Simulation summary

When the nitrogen-zinc pair (NO–ZnAl) in sapphire (alumina) (defect charge -1, electron spin 1/2, point symmetry ~C1) is calculated with PBEsol on HSE06 geometries, the total aluminum spin population is 0.01 electrons, the total nitrogen spin population is 0.70 electrons, the total oxygen spin population is 0.22 electrons and the total zinc spin population is 0.07 electrons.

When Ta on Al's site in wurtzite AlN [P63mc] (charge +1, spin 1/2, about Cs symmetry) is calculated with DD-PBE0 on HSE06 geometries, the total aluminum spin population is 0.11 electrons, the total nitrogen spin population is 0.22 electrons and the total tantalum spin population is 0.67 electrons.